Formula & Space group & Method & Remark & Result \\
\hline
BaSn2 & P-3m1, #164 & HSE06 + spin-orbit coupling & - & undoped Seebeck coefficient with scattering by density of states (300 K) 88 μV/K; undoped Seebeck coefficient with scattering by density of states (600 K) 78 μV/K; undoped Seebeck coefficient with scattering by density of states (900 K) 66 μV/K \\
Ba4Au2AsP & P2/m, #10 & r2SCAN + spin-orbit coupling & The undoped crystal's own electrons and holes change the coefficient by 10 μV/K or more up to 10¹⁹ per cm³ at 600 K and up to 10²⁰ at 900 K, and the second set's often at heavier doping and lower temperature too. Those values, of which some even have their sign reversed, hang on the gap, and on giving electrons and holes the same relaxation time. r2SCAN usually makes a gap too narrow. HSE06 gives these bands a gap of 0.93 eV & undoped Seebeck coefficient with scattering by density of states (600 K) -543 μV/K; undoped Seebeck coefficient with scattering by density of states (900 K) -359 μV/K \\